Simulation summary

compound; symmetry; case; functional; remark; result
O vacancy near the interface of SiO2 with the polar basal-plane faces of 4H-SiC, model 3; -; 0.7 Å into the amorphous SiO2 from interface 1, the Si face, (0001), of 4H-SiC against SiO2, total charge 0, reaction: among the atoms of Si-Si + H2, a step that breaks H-H and forms Si-H and Si-H; RPBE; "one path at one site in one model; not checked against measurements"; "energy of the initial state with respect to the neutral site plus free H2 0.12 eV; EFS − E(site⁰) − E(H2, gas) -1.35 eV"
third intermediate in the aqueous cleavage of the Si-O bond of SiF3-OAl(OH)2(H2O) (a cluster model of a silicate of Al) by water (helped by H3PO4); -; "3 further explicit waters, etchant at 1 mol/L, associative path; at this point: adduct"; ωB97M-V/SMD//B3LYP-D4; -; "Si-O Wiberg bond order (bond to the leaving group) 0.45; IAO charge on the central Si atom 1.94 e; IAO atomic charge on the departing O atom -0.86 e"
Ge(100)-(2×1):H,OH with one of each on every dimer and all OH along the same edge of the row; -; "N atom (in C8H24N4Ta; bonded to 2 C and Ta; one of 4 alike) of the adsorbed product of the step O-H* + Ta(NMe2)5 → O-Ta(NMe2)4* + HNMe2, coverage = 0.78/nm2"; r²SCAN+rVV10; the product may have lower forms; "min. N-C bond distance 1.45 angstrom; maximum bond distance r_max(N–C) 1.46 angstrom; internuclear distance of the nitrogen-tantalum bond 1.98 angstrom; height relative to the topmost heavy atom of the surface before adsorption 2.1 angstrom"
m-zirconium oxide; -; La_Zr–Si_Zr pair, charge 0, spin 1/2, about C1 symmetry, nucleus: Zr with 7 O at 2.03 to 2.24 Å, 2.22 Å from the atom with the most spin; DD-PBE0 on HSE06 geometries; "a lower, rearranged state exists; the isotropic part lacks core polarization"; ⁹¹Zr dipolar hyperfine term T (A∥ = a_iso + 2T) 0.47 MHz
O_i near the SiO2/Si0.75Ge0.25(110) interface, Si0.75Ge0.25 strained to Si; -; 9.2 Å into the Si0.75Ge0.25 from interface 2, bonded to 2 Si at charge 0; DFT-HSE06; one site in one model; "total spin magnetization in charge state 0 0.00 Bohr magnetons; shortest bond distance from the O atom, to a neighbouring Si, charge state 0 1.617 angstrom; intrinsic atomic orbital (IAO) partial charge of O in charge state 0 -0.92 e"
amorphous Ga-Zn oxide (Ga:Zn = 2:1); -; "O atom (bonded to 2 Ga and 1 Zn; 2.80 Å from the defect) at interstitial H (charge -1; as a hydroxyl; nearest metals Ga at 2.4 Å, Zn at 2.5 Å, Ga at 2.7 Å, Zn at 2.8 Å and Ga at 2.9 Å)"; LAK on r²SCAN geometries; "such values missed their lab check; a learned potential made the glass; metals trap two of the electrons; includes a lasting rearrangement of the glass"; ¹⁷O C_Q 4.38 MHz
Ni2Al3 ALD (thermal, substrate: Al-terminated Ni2Al3(10-11), pulse 1: Ni(CH2CHCH2)2, pulse 2: AlH3(N(CH3)3)); -; doses: 10 Pa for 2 s then 100 Pa for 10 s, with 5 s purges; a mean-field microkinetic model on RPBE//rev-vdW-DF2 (worse than guessing on published processes); "this model missed its lab check; growth from the precursor alone may be false; the precursor already loosens a ligand as it lands; the model has no sink for the precursor's carbon, so any that stays limits growth; the cycles deposit an excess of the co-reactant's metal, off the film's composition; the co-reactant alone keeps depositing its own metal"; "net growth per cycle of aluminum at a deposition temperature of 100 °C 15000 atoms/nm²; net growth per cycle of nickel at a deposition temperature of 100 °C 2.7 atoms/nm²; net growth per cycle of aluminum at a deposition temperature of 400 °C 1e+07 atoms/nm²; net growth per cycle of nickel at a deposition temperature of 400 °C 2.9 atoms/nm²"
cubic diamond (Fd-3m) with 0.781% substitution of C by Si (dopant density 1.4×10²¹ cm⁻³); -; periodic neutral impurities, r2SCAN lattice of the undoped host, spin-orbit coupling neglected; TASK on r²SCAN geometries; not checked against measurements; "valence-band shift ΔEv relative to the undoped crystal, aligned at the host cores 0.071 eV; retained spectral weight at the valence band maximum (VBM) 96 %; Si contribution to the valence band maximum 1.9 %; shift of the conduction band minimum on doping, referenced to the host atomic cores -0.015 eV; Bloch spectral weight of the CB edge 98 %; percentage contribution of silicon to the conduction band minimum (CBM) 2.2 %"
bulk CuCl2; C2/m; etch reaction CuCl2(s) + 2 CH3SH(g) → Cu(SCH3)2(g) + 2 HCl(g); rev-vdW-DF2//r²SCAN+rVV10; only r2SCAN+rVV10 has a lab check's verdict; ΔE_rxn per atom removed (overall reaction) 1.47 eV
monoclinic hafnium dioxide; -; Nb_Hf–Vac_O pair, charge +2, spin 1/2, on the O site with 3 Hf at a mean 2.08 Å, about C1 symmetry, nucleus: Hf with 6 O at 2.02 to 2.21 Å, 3.47 Å from the atom with the most spin; PBEsol on HSE06 geometries; -; atomic spin population (Voronoi partitioning) 0.137 electrons
a single Ti adatom at a close-packed step of Pt(100); -; -; RPBE; the adatom is metastable, as it's lower once it enters or rearranges the surface; adsorption energy difference between the foot of the step and the terrace (step minus terrace, negative if the step is favored) -0.288 eV
tetragonal ordered Mg0.5Zn0.5Se; No. 115; point defect In_Mg, ordered alloy; r²SCAN+rVV10; this charge state isn't settled; "In–Se nearest-neighbour bond length for charge 0 2.75 angstrom; magnitude of the In displacement from its lattice site for defect charge 0 0.01 angstrom"
SrF2 surface with (111) orientation; -; top Sr atom (originally bonded to 7 F) carrying 1 TMEDA (TMEDA = tetramethylethylenediamine), 1.29 nm² surface cell; r²SCAN+rVV10; -; "QTAIM charge of the Sr atom 1.71 e; combined Bader charge of the ligands 0.02 e; Δz of the Sr atom (positive outward) 0.08 angstrom; shortest Sr–surface bond length 2.46 angstrom; remaining surface coordination of the Sr atom, ligands excluded 7"
aqueous equilibrium [Cu(C10H12N2O8)]²⁻ + H2O ⇌ [Cu(C10H12N2O8)(OH)]³⁻ + H⁺; -; ligand, in any protonation state: ethylenediaminetetraacetate; LC-ωPBE-D3(BJ)/SMD//B3LYP-D4 with no outer waters and a literature proton hydration energy; "the same calculation in ωB97M-V/SMD missed its lab check; the method's mean absolute error on like measurements is 4.1 log units"; dissociation constant (pKa, 25 °C) 20.3
O-covered W(110) (2×1, 0.5 ML, threefold hollows); -; band of the antisymmetric C-H stretch of CH3 bonded to Si (6 modes per cell) at the reacting site after the step SiMe3(NMe2) → SiMe3* + NMe2*, cell area 1.1 nm²; r²SCAN+rVV10; "such values missed their lab check in r2SCAN+rVV10; the product may have lower forms"; "lowest harmonic frequency in the band 3073 cm-1; max. harmonic freq. in the band 3133 cm-1"
silicon monovacancy near the interface of Al2O3 with the (001) face of silicon; -; at a depth of 8.6 Å in the Si from interface 1, between its upper (001) surface and Al2O3, site bound to 4 Si; DFT-HSE06; "one site in one model; a nearby site is lower; a lower state of another sort isn't counted; the defect moves or rebonds away from this site; this method missed its lab check; includes rebonding"; "vertical transition level relative to the Si valence band maximum, q = 0 → -1 0.95 eV; E_rel (q: 0 → -1, after the vertical transition) 0.29 eV; vertical transition level relative to the Si valence band maximum, q = -1 → 0 0.33 eV; E_rel (q: -1 → 0, after the vertical transition) 0.34 eV; mass-weighted distortion ΔQ (0/-1) 9.1 amu^½ Å"
cubic ordered Mg0.75Cd0.25Te; No. 215; point defect Ni_Cd, ordered structure, atoms exchanged with the bulk elements; r²SCAN+rVV10 with HSE06 band edges; not checked against measurements; "formation energy ΔEf with the Fermi level at the center of the bandgap 1.61 eV; q minimizing the formation energy E_f(q) at EF = Eg/2 above the VBM 0.00 e"
HfZrO4; Pc; Ta on Hf's site next to a vacancy of O, polar orthorhombic phase, Hf and Zr in alternate (001) planes, charge -2, spin 1/2, on the O site with 1 Hf and 2 Zr at a mean 2.11 Å, about C1 symmetry, nucleus: Hf with 7 O at 2.05 to 2.27 Å, 3.45 Å from the atom with the most spin; PBEsol on HSE06 geometries; "hardly checked against measurements for such a metal; the isotropic part lacks core polarization"; "Hf-177 isotropic HFCC 4.93 MHz; ¹⁷⁷Hf dipolar HFC A_dip (A∥ = A_iso + 2A_dip) 0.16 MHz"
orthorhombic nickel monosilicide; No. 62; point defect C_i, alternative low-energy site, C coordinated by 4 Si and 2 Ni, host Ni displaced off lattice sites, 0.78 Å from the nearest ideal Ni site; DFT-r2SCAN; -; "shortest C-Si interatomic distance 1.92 angstrom; shortest C-Ni interatomic distance 2.03 angstrom"
amorphous indium gallium oxide with an atomic In:Ga ratio of 1:2; -; "13 non-hydroxyl O atoms (those within 4 Å of the defect) at interstitial H (charge +1; as a hydroxyl; nearest metals Ga at 2.4 Å, Ga at 2.5 Å, In at 2.5 Å, Ga at 2.6 Å and In at 2.8 Å)"; DFT-r2SCAN; "not checked against measurements; a learned potential made the glass; without the cell's charged background, about 0.2 eV higher per unit of positive charge"; mean O 1s binding energy shift in the initial-state approximation, relative to the same atoms without the defect 0.17 eV
Ge-Ge bond of the germanium cluster model GeH(GeH3)(OH)-GeH3 undergoing oxidation by H2O2 plus HCl in aqueous solution; -; 3 extra waters included explicitly, relative to the preassociated etchant at 1 M, multistep oxidation path; ωB97M-V/C-PCM//B3LYP-D4; "this method missed its lab check; in ωB97M-V/SMD it lies below a neighboring minimum, so is no barrier from that side"; relative free energy of the second transition structure (H transfer) at 25 °C, with the sum of the isolated reactants set to zero 21.3 kJ mol⁻¹
bromellite (beryllia); -; point defect Vac_Be, total spin moment of 3 μB in the +1 charge state and 2 μB in the 0 charge state; DFT-HSE06; "the carrier changes its orbital on the way; from an extrapolated curve; such barriers missed their lab check, and real ones can be far lower"; hole capture barrier Eb (classical, CCD, initial charge state q = 0) 0.02 eV
cubic ordered Ga0.25Al0.75P; No. 215; point defect Ce_Ga, ordered alloy; DFT-r2SCAN; -; "cerium Bader net charge at a total defect charge of +1 1.74 e; cerium Bader net charge at a total defect charge of 0 1.66 e"
tetragonal PbTiO3:N (N_O at a head-to-tail 90° DW, wall plane (101)); -; defect of charge -1 located at (0.5, 0.5, 0) in the paraelectric parent cell, one per 89 Å² of wall area; HSE06 on r²SCAN+rVV10 geometries; "not checked against measurements; the periodic cell distorts the wall's potential step; uncorrected for its images' field, which can attract the wall"; "trapping energy of the defect at the domain wall, positive if attractive 0.039 eV; absolute domain-to-domain energy difference of the defect 0.027 eV"
the reaction Ta(CO)2* → Ta(CO)* + CO* on N-terminated ε-TaN(10-11); -; -; harmonic transition-state theory on rev-vdW-DF2; this method missed its lab check on barriers; "200 °C forward rate constant, log10(k/s⁻¹) 4.1; 300 °C forward rate constant, log10(k/s⁻¹) 5.7; 400 °C forward rate constant, log10(k/s⁻¹) 6.8"
amorphous InGaZnO4 loaded with 6.0 nm⁻² HCl, starting from the bare surface; -; recoil ejection of Cl from the surface, T = 0 K, cell area A = 1.16 nm², outward recoil ⊥ surface, Cl bound to 1 surface Zn, height −0.59 Å relative to the topmost atom; r²SCAN molecular dynamics; "not checked against measurements; the fragment may still share charge with the slab where its flight was stopped; a learned potential made the glass; from the kinematics of one elastic head-on hit from behind, so not a sputtering threshold"; "minimum He ion energy needed to transfer the threshold recoil energy 13.6 eV; minimum Ne ion energy needed to transfer the threshold recoil energy 5.38 eV; minimum Ar ion energy needed to transfer the threshold recoil energy 5.00 eV; minimum Kr ion energy needed to transfer the threshold recoil energy 5.96 eV; minimum Xe ion energy needed to transfer the threshold recoil energy 7.43 eV; minimum incident electron energy to transfer the threshold recoil energy 74.9 keV"
disilicon dinitride oxide; -; PKA on the Si sublattice, sinoite, lattice a > b > c, PKA coordinated by 3 N + 1 O, 200 atoms, T = 0 K, launched ≈3° off [010], 31° off the direction to a bonded neighbour, its line missing the N atom 1.5 Å ahead by 0.9 Å, E_PKA = 51.4 eV, one trajectory; r²SCAN molecular dynamics; -; "kinetic energy of the primary knock-on atom at 3.6 fs 40.28 eV; kinetic energy of the primary knock-on atom at 4.84 fs 33.10 eV; kinetic energy of the primary knock-on atom at 7.62 fs 25.56 eV; kinetic energy of the primary knock-on atom at 10.89 fs 21.41 eV; kinetic energy of the primary knock-on atom at 16.4 fs 16.78 eV; kinetic energy of the primary knock-on atom at 24.82 fs 13.97 eV"
amorphous phase of In-Ga-Zn-O with 4:1:1 cation stoichiometry; -; In atom (bonded to 6 O at 2.12 to 2.31 Å), undefected host, quenched structure no. 6; LAK on r²SCAN geometries; "such values missed their lab check, which had only other elements; a learned potential made the glass"; ¹¹⁵In nuclear quadrupole coupling constant (C_Q) 140 MHz
hydroxylated α-Al2O3(1-102), with 4.1 terminal OH and 4.1 bridging OH per nm², after adsorbing 6.6 HF per nm²; -; reaction HF(g) → HF(surface, split or whole), 1.22 nm² surface cell; HSE06//r²SCAN+rVV10; "not checked against measurements; a rebuilt layer, which a real surface needn't reach; the starting surface has a lower form"; "mean reaction energy between zero coverage and this coverage -1.69 eV; incremental reaction energy, averaged from 4.9 per nm² up to this coverage -0.97 eV"
amorphous gallium zinc oxide with an atomic Ga:Zn ratio of 5:1; -; "Zn atom (bonded to 5 O; to 4 O without the defect; 2.47 Å from the defect) at interstitial H (charge -1; as a hydroxyl; nearest metals Zn at 2.5 Å, Ga at 2.5 Å, Zn at 2.6 Å, Ga at 2.8 Å and Ga at 3.0 Å)"; DFT-r2SCAN; "not checked against measurements; a learned potential made the glass; metals trap two of the electrons; without the cell's charged background, about 0.2 eV higher per unit of positive charge; with the core hole its sign may differ"; "initial-state Zn 1s core-level shift (CLS) from the mean Zn binding energy in the defect-free film 0.18 eV; initial-state chemical shift of the Zn 1s XPS binding energy from the same atom's defect-free value 0.08 eV"
elementary step *CH3CH2CH2CH2 → *CH3CH2CH2CH + *H on the Si/Ti-terminated (131) facet of TiSi2 (C54 structure, a < b < c); -; -; rev-vdW-DF2; not checked against measurements; reaction energy with each species adsorbed separately -0.05 eV
formation of [TaO(C7H4O3)(OH)2(H2O)]⁻ and 2 H2O from [TaO(OH)4(H2O)]⁻ and C7H6O3 in water; -; ligand, in any protonation state: salicylate; ωB97M-V/SMD//B3LYP-D4 with 12 explicit outer waters; not checked against measurements, and ωB97M-V/SMD's mean absolute error on binding constants is 2.5 log units; "common logarithm of the reaction equilibrium constant at 25 °C 9.9; ΔG° of reaction at 25 °C -56.5 kJ mol⁻¹"